Computed values

Formula & Space group & Functional & Remark & E$_{mix}$ (ref. CaAlTaO$_5$ and CaGaTaO$_5$, both C2/c) [meV atom⁻¹] \\
\hline
monoclinic Ta$_2$GaAlCa$_2$O$_{10}$ & C2, monoclinic & MACE-MPA-0 (machine-learned potential) & doubtful: the cell and its end members may not have kept one structure & 0.183 \\